Simulation summary

| compound | case | functional | remark | result |
|---|---|---|---|---|
| F-43m InSb containing 4.5×10²⁰ cm⁻³ of Mg_In defects (3.12% of In sites) | periodic doping, neutral charge state, lattice vectors held at pristine r2SCAN+rVV10 values, SOC off | HSE06 on r2SCAN geometries | not checked against measurements | E$_{VBM}$ − E$_F$ of the pure host at equal hole concentration with a homogeneous compensating background charge 0.205 eV |
| BAs (F-43m) with Mg on 6.25% of the B sites (2.3×10²¹ cm⁻³) | periodic array of neutral dopants, at the undoped r2SCAN lattice, no spin-orbit coupling | HSE06 on r2SCAN geometries | not checked against measurements; the Fermi level is uncertain | penetration of the Fermi level into the valence band 0.486 eV; E$_C$ − E$_F$ 1.958 eV |
| cadmium-doped InAlP$_2$ (P-4m2) with [Cd_In] = 1.4×10²¹ cm⁻³ (12.5% of that sublattice) | ordered alloy phase, periodic dopants in the neutral charge state, undoped r2SCAN lattice vectors, spin-orbit effects omitted | TASK on r2SCAN geometries | not checked against measurements | penetration of the Fermi level into the valence band 0.273 eV; E$_C$ − E$_F$ 2.801 eV |
| SiGe (F-43m) with Cd on 6.25% of the Ge sites (1.5×10²¹ cm⁻³) | ordered alloy, periodic array of neutral dopants, at the undoped r2SCAN lattice, no spin-orbit coupling | TASK on r2SCAN geometries | not checked against measurements | E$_{VBM}$ − E$_F$ of the pure host at equal hole concentration with a homogeneous compensating background charge 0.739 eV |